Calculated properties

1. SrPbAlTaO$_6$ (#216): HLE17 computed band gap 3.88 eV
2. La$_2$Ag$_2$O$_5$ (#12), under an applied pressure of 8 GPa: HSE06 hybrid DFT computed band gap 0.00 eV